DFT results

Compound & Space group & System & Functional & Remark & Result \\
\hline
YScCO & P6$_3$mc & - & hybrid DFT (HSE06) & - & calculated band gap 2.2 eV \\
Pt$_5$Se$_6$Te$_4$ & P3m1 & +2.25% uniaxial strain along [11-20], other dimensions held & r2SCAN+D3(BJ) & - & calculated band gap 0.0 eV \\
Ir$_3$Se$_8$ & R$\bar{3}$ & - & r2SCAN+rVV10 & doubtful: it includes the strain energy of another functional's geometry & ΔE$_f$ -0.4 eV per atom \\
SrAuSi & P$\bar{6}$m2 & - & DFT (r2SCAN) & - & ΔE$_f$ -0.7 eV per atom \\